DFT results

HfNi2Pt in Cmcm / r²SCAN / formation energy from the elements: -0.75 eV/atom
VMo3O8 in P1, NSP calculation / r²SCAN / volume: 10.6 Å3/atom
type-I clathrate Ba4Ag3Si20 / MS2 / theoretical density: 4.18 g cm⁻³ / DOS at the Fermi level: 0.38 per eV per atom
CsYSc2Te4 in R-3m, (0001) surface / r²SCAN / surface energy per unit area: 0.34 J/m2
Ba3Si4C6 in P6/mmm / r²SCAN / formation energy from the elements: -0.27 eV/atom
Zr4AlC2 in Cmcm, neutral point defect V_Al / r²SCAN / change in total supercell magnetisation on introducing a vacancy: 0.00 Bohr magnetons
AgSbO3 in Pn-3, element: Ag, temperature: 600, vacancies: 0 / PET-MAD corrected by r²SCAN, by classical dynamics / log₁₀ of the 600 K Ag self-diffusivity D* (defect-free lattice, may be an upper limit): -4.98 log₁₀ of cm²/s / base-10 logarithm of the silver ion conductivity (or its upper limit) in the pristine crystal at 600 K from molecular dynamics using a DFT-corrected interatomic potential: -0.17 S/cm / Ag diffusion activation energy Ea (pristine crystal, MD with a DFT-corrected MLIP): 0.10 eV
K6FeSi8 in P-1 / r²SCAN / shear modulus of elasticity: 6 GPa / Young's modulus: 16 GPa
SnGe5 in P-1 / HSE06 / calculated minimum vertical gap between the valence and conduction bands: 0.46 eV / calculated band gap in the presence of spin-orbit coupling: 0.34 eV
PbIBr (lead bromoiodide) in Pca2_1 / HSE06+D3 / formation energy from the elements: -0.82 eV/atom
Ca2Sc2O5 in Pnma / r²SCAN / hole polaron level depth (ε_pol − E_VBM): 1.40 eV / EST (hole): 0.43 eV
CuPtO3 in P-1 / r²SCAN+U / shear modulus of elasticity: 59 GPa / Young's modulus: 158 GPa
LiSn3 (0001) in R-3m / r²SCAN / non-dissociative NH3 adsorption energy with the r2SCAN functional: -0.78 eV
Co2WAl in Fm-3m / r²SCAN / theoretical density: 10.83 g cm⁻³ / formation energy with respect to competing phases: 75 meV atom⁻¹ / E_coh: 5.45 eV/atom / DOS at the Fermi level: 0.44 per eV per atom
Ca2CuNbO6 in P2_1/c / r²SCAN / energy gain of the FM state over the most stable alternative spin configuration: -55 meV per magnetic atom
TaNi2Pd in P2_1/m, reaction: uptake_O2 / the RPA on a reaction (on r²SCAN's orbitals, with some energies from r²SCAN) (remark: from its rivals) / RPA energy released on O2 uptake: 7.66 eV per molecule